First-principles data

RbLaO2 (R-3m, #166) by DFT-PBE => formation energy per atom -2.59 eV atom⁻¹
ordered FrI0.25Br0.75 (Im-3m, #229) by r2SCAN+rVV10 => net magnetization 0.00 μ_B/atom
LiAlV4O6 (P2/m, #10) by r2SCAN+U => volume per atom 9.3 Å3/atom
CsAlGeSi4 (P4_2/mmc, #131) by DFT-r2SCAN => formation energy per atom -0.03 eV atom⁻¹
CaMg5N4 (R3m, #160) by DFT-r2SCAN => volume per atom 12.9 Å3/atom
MnOsSb (F-43m) by DFT-r2SCAN => net magnetization 0.00 μ_B/atom
GaGeI3Br2 (P-1, #2) by r2SCAN+D4 => magnitude of the lattice energy 203.1 kJ/mol
CsFe(CO3)2 (I-42d, #122) by DFT-r2SCAN => formation energy per atom -1.61 eV atom⁻¹